First-principles data

H interstitial in amorphous In-Ga-Zn-O (In:Ga:Zn = 4:1:1), electron chemical potential at the CBM, ½H2 as the reservoir
functional: r2SCAN
remark: a learned potential made the glass; not checked against measurements
formation energy spread (1σ) over sites at charge +1: 0.22 eV